Calculated properties

With r²SCAN, we obtain for a (10-10)-oriented Cs3Cl2Br surface in P-3m1 (8.6 Å film) an average nearest-neighbor distance of 3.290 Å, a slab thickness d between the centres of the outermost atoms of 6.974 Å and a minimum interatomic distance of 3.237 Å.
With r²SCAN, we obtain for a (10-10)-oriented Sc2PdGa3 surface in P6_3/mmc (9.1 Å film) an average nearest-neighbor distance of 2.715 Å, a slab thickness d between the centres of the outermost atoms of 8.028 Å and a minimum interatomic distance of 2.499 Å.
With r²SCAN, we obtain for a (11-20)-oriented SrGa2Si2 surface in P-3m1 (6.3 Å film) an average nearest-neighbor distance of 2.593 Å, a slab thickness d between the centres of the outermost atoms of 4.513 Å and a minimum interatomic distance of 2.420 Å.
With HSE06, we obtain for a (001)-oriented LiBa2AlS4 surface in P2_1/m (15.6 Å film) an average nearest-neighbor distance of 2.463 Å, a slab thickness d between the centres of the outermost atoms of 14.22 Å and a minimum interatomic distance of 2.216 Å.
With r²SCAN, we obtain for a (100)-oriented Ba6Mg2In surface in Fmmm (6.1 Å film) an average nearest-neighbor distance of 3.552 Å, a slab thickness d between the centres of the outermost atoms of 3.172 Å and a minimum interatomic distance of 3.459 Å.
Calculations on a 2D sheet of WMoVSe6 in Cm (1 layer) with r²SCAN+D3(BJ) yield an average nearest-neighbor distance of 2.502 Å, a distance between the outermost atomic planes of 3.391 Å, a unit-cell edge length a of 3.303 Å and a unit-cell edge length b of 17.24 Å.
Calculations on the (10-10) surface of CrIr2 in P-62m (12.4 Å film) with PBEsol yield an average nearest-neighbor distance of 2.515 Å, a slab thickness d between the centres of the outermost atoms of 10.44 Å and a minimum interatomic distance of 2.472 Å.
Calculations on a (110)-oriented Ru2Ni2Cu surface in I4/mmm (7.4 Å film) with r²SCAN yield an average nearest-neighbor distance of 2.444 Å, a slab thickness d between the centres of the outermost atoms of 5.436 Å and a minimum interatomic distance of 2.409 Å.
Calculations on a (10-10)-oriented LaAg2Zn surface in R-3m (7.9 Å film) with r²SCAN yield an average nearest-neighbor distance of 2.804 Å, a slab thickness d between the centres of the outermost atoms of 6.338 Å and a minimum interatomic distance of 2.618 Å.
Calculations on a (110)-oriented HfZr2Cu surface in P4/mmm (11.1 Å film) with r²SCAN yield an average nearest-neighbor distance of 2.813 Å, a slab thickness d between the centres of the outermost atoms of 8.924 Å and a minimum interatomic distance of 2.708 Å.
With r²SCAN, we obtain for a (110)-oriented BaSr2In3 surface in P4/mmm (8.6 Å film) an average nearest-neighbor distance of 3.496 Å, a slab thickness d between the centres of the outermost atoms of 6.060 Å and a minimum interatomic distance of 3.408 Å.
Calculations on a (110)-oriented L21 Zr2TiAl surface (9.5 Å film) with r²SCAN yield an average nearest-neighbor distance of 2.845 Å, a slab thickness d between the centres of the outermost atoms of 7.271 Å and a minimum interatomic distance of 2.823 Å.